LAK on r2SCAN geometries run on In-Zn-O in the amorphous phase (In:Zn at. ratio 5:1), In atom (bonded to 6 O; 3.45 Å from the defect) at interstitial H (charge +1; as a hydroxyl; nearest metals In at 2.6 Å, In at 2.7 Å, In at 2.8 Å, In at 2.9 Å and In at 3.1 Å) (remark: such values missed their lab check, which had only other elements; a learned potential made the glass) finished: ¹¹⁵In nuclear quadrupole coupling constant (C_Q) = 102 MHz
HSE06 on r2SCAN geometries run on In-Zn-O in the amorphous phase (In:Zn at. ratio 2:1), In atom (bonded to 5 O; to 6 O without the defect; 2.81 Å from the defect) at an O vacancy holding one H (charge +1; as H on metal; the missing O was bonded to 3 In and 1 Zn; nearest metals Zn at 2.0 Å, In at 2.1 Å, In at 2.2 Å, In at 2.8 Å and In at 3.5 Å) (remark: such values missed their lab check, which had only other elements; a learned potential made the glass; the sign means little, as η is near 1) finished: ¹¹⁵In nuclear quadrupole coupling constant (C_Q) = 296 MHz